Compound  Case  Functional  Remark  Result
single tantalum adatom at an A-type step, with its square microfacet, on Au(111)  -  GGA-PBEsol  the same calculation in r2SCAN+rVV10 missed its lab check on metal adatoms; the adatom is metastable, as it's lower once it enters or rearranges the surface  adsorption energy at the step's foot, from the free atom (negative if bound) -6.637 eV
(Sr, W)-codoped t-ZrO$_2$ (P42/nmc) with dopants on 6.25% and 6.25% of cation sites, respectively  fully relaxed, single Zr$_{28}$Sr$_2$W$_2$O$_{64}$ SQS  HSE06 hybrid DFT  the same calculation in r2SCAN+rVV10 missed its lab check; the tetragonal cell is distorted, and is tetragonal only on average  mean static permittivity (at fixed strain) 43.8; lowest principal static permittivity (at fixed strain) 21.2; middle principal static permittivity (at fixed strain) 53.1; highest principal static permittivity (at fixed strain) 57.1